[r2SCAN meta-GGA] CuMo5Nb6 (Immm): electrons per atom (filled shells, Nb 4d) = 4.2, band centre from the Fermi level (filled shells, Nb 4d) = -2.23 eV, electrons per atom (filled shells, Mo 4d) = 5.3, band centre from the Fermi level (filled shells, Mo 4d) = -2.10 eV, electrons per atom (filled shells, Cu 3d) = 9.6, band centre from the Fermi level (filled shells, Cu 3d) = -3.34 eV
[r2SCAN meta-GGA] TiRhPtZn (F-43m): states at the Fermi level per eV per atom of its element (Ti 3d) = 0.94, states at the Fermi level per eV per atom of its element (Rh 4d) = 1.12, states at the Fermi level per eV per atom of its element (Pt 5d) = 0.45, states at the Fermi level per eV per atom of its element (Zn 3d) = 0.008
[r2SCAN meta-GGA] Cu5MgZn2 (P4/mmm): states at the Fermi level = 0.27 per eV per atom
[r2SCAN shifted to the HSE06 gap] BaSr4Cu2N4 (P4/ncc): calculated onset above band gap = 0.12 eV, onset of direct absorption at 10 per μm = 1.16 eV, direct absorption at 589 nm = 4.6 per μm, efficiency of an ideal solar cell 0.5 μm thick by direct absorption = 20.4 %
[r2SCAN meta-GGA] Fe4Hf5Mo (P4/mmm): states at Fermi level with spin-orbit coupling = 0.62 per eV per atom
[r2SCAN meta-GGA] GeMn4S8 (F222): elastic constant (C11) = 83.5 GPa, elastic constant (C12) = 35.6 GPa, elastic constant (C13) = 13.6 GPa, elastic constant (C22) = 90.6 GPa, elastic constant (C23) = 12.3 GPa, elastic constant (C33) = 16.6 GPa
[r2SCAN+rVV10] Na2SrZnSb2 (Pmc21): bulk modulus = 34 GPa
[HSE06 hybrid DFT] CCrNa3O7Si (P21/m): calculated band gap = 5.0 eV
[r2SCAN shifted to the HSE06 gap] CuNb3O8 (P21/c): calculated onset above band gap = 0.09 eV, onset of direct absorption at 10 per μm = 1.95 eV, direct absorption at 589 nm = 24 per μm, efficiency of an ideal solar cell 0.5 μm thick by direct absorption = 24.2 %
[r2SCAN meta-GGA] Al4Cu5Zn (P4/mmm): interband ε2 (0.5 eV) = 50, interband ε2 (0.75 eV) = 30, interband ε2 (1 eV) = 34, interband ε2 (1.25 eV) = 43, interband ε2 (1.5 eV) = 46, interband ε2 (2 eV) = 38
[r2SCAN meta-GGA] Hf2Mn (Cmcm): magnetic moment = 1.1 μB/atom
[r2SCAN meta-GGA] Ni3Pt4Zn2 (C2/m): states at the Fermi level per eV per atom of its element (Ni 3d) = 0.88, states at the Fermi level per eV per atom of its element (Pt 5d) = 0.38, states at the Fermi level per eV per atom of its element (Zn 3d) = 0.011
[r2SCAN meta-GGA] Co5IrNi6 (Immm): sizes of spin moments (with spin-orbit coupling, Co) = 2.03 μB, sizes of spin moments (with spin-orbit coupling, Ni) = 0.79 μB, sizes of spin moments (with spin-orbit coupling, Ir) = 0.77 μB, net spin moment (with spin-orbit coupling) = 14.65 μB per formula unit
[r2SCAN+rVV10] Cs3K2CuP2 (R-3m): distance to the next valence band = 0.00 eV
[r2SCAN meta-GGA] IrIn2Sn (Cmcm): colour CIELAB (L*) = 80, colour CIELAB (a*) = -1, colour CIELAB (b*) = 2, colour CIELAB (C*) = 2
[r2SCAN+U] F8NpPbTl2 (I-4m2): formation energy = -2.9 eV/atom
[r2SCAN meta-GGA] Cu3Ga4IrSr2 (P-4m2) (remark: metallic, and in good metals electrons carry most of the heat): bulk over shear modulus = 2.53, longitudinal sound speed = 3.94 km/s, transverse sound speed = 2.01 km/s, mean sound speed = 2.25 km/s, Debye temperature = 252 K, minimum lattice thermal conductivity = 0.63 W/(m K)
[r2SCAN meta-GGA] La2Y3Si4 (P21/c): mean spins with what they induce (La) = 0.26 μB
[r2SCAN meta-GGA] Pt2RhY3Zn3 (P-62m): elastic constant (C11) = 148 GPa, elastic constant (C12) = 86.0 GPa, elastic constant (C13) = 94.1 GPa, elastic constant (C33) = 141 GPa, elastic constant (C44) = 42.4 GPa
[r2SCAN meta-GGA] B2DyIr3 (P6/mmm): states at the Fermi level per eV per atom of its element (Dy 5d) = 0.17, states at the Fermi level per eV per atom of its element (Ir 5d) = 0.34, states at the Fermi level per eV per atom of its element (B 2p) = 0.13
[r2SCAN shifted to the HSE06 gap] BaSnO3 (barium metastannate) (Pnma): onset of direct absorption at 1 per μm = 4.17 eV, calculated onset above band gap = 0.17 eV, onset of direct absorption at 10 per μm = 4.92 eV, direct absorption at 589 nm = 0.00 per μm, efficiency of an ideal solar cell 0.5 μm thick by direct absorption = 0.0 %
[r2SCAN meta-GGA] Al4Y3 (Immm): formation energy = -0.5 eV/atom
[r2SCAN+U] CoCrLiO4 (C2/c): electron effective mass = 3.40 m_e
[r2SCAN meta-GGA] Mg4Sn5 (I4/mmm), 119Sn Mössbauer spectroscopy: mean isomer shift against CaSnO3 or SnO2 = 2.64 mm/s
[r2SCAN meta-GGA] MgO (magnesium monoxide) (P3m1): r2SCAN gap without the coupling = 4.28 eV [experiment: MgO (Fm-3m): band gap = 7.6 eV]
[r2SCAN meta-GGA] Co4TaZn (F-43m): field gradient Vzz (Ta) = 0.00 ×10²¹ V/m², field gradient Vzz (Co) = -5.05 ×10²¹ V/m², field gradient's asymmetry (Co) = 0.00, quadrupole coupling size (Co) = 51.3 MHz, highest NQR line (Co) = 11.0 MHz, field gradient Vzz (Zn) = 0.00 ×10²¹ V/m²
[r2SCAN+rVV10] C16H11ClN2OS2 (P-1): field gradient Vzz (O) = -17.6 ×10²¹ V/m², field gradient's asymmetry (O) = 0.18, quadrupole coupling size (O) = 10.9 MHz, highest NQR line (O) = 3.24 MHz, field gradient Vzz (Cl) = 34.5 ×10²¹ V/m², field gradient's asymmetry (Cl) = 0.14
[r2SCAN meta-GGA] LaAu4Ga4 (P42/nmc): reflectance (450 nm) = 63 %, reflectance (550 nm) = 62 %, reflectance (633 nm) = 64 %, reflectance (650 nm) = 64 %
[r2SCAN+U] B4Mo3O12Pm (R32): distance to the next valence band of its spin = 0.00 eV
[r2SCAN meta-GGA] FeGaRhTa (F-43m): interband ε2 (3 eV) = 23, interband ε2 (5 eV) = 13
[r2SCAN meta-GGA] GaNSc4Sn (Cmcm): interband ε2 (0.5 eV) = 13, interband ε2 (0.75 eV) = 27, interband ε2 (1 eV) = 27, interband ε2 (1.25 eV) = 27, interband ε2 (1.5 eV) = 29, interband ε2 (2 eV) = 14
[r2SCAN meta-GGA] AuGa2IrSr (P4/nmm): colour CIELAB (L*) = 84, colour CIELAB (a*) = -1, colour CIELAB (b*) = 0.00, colour CIELAB (C*) = 1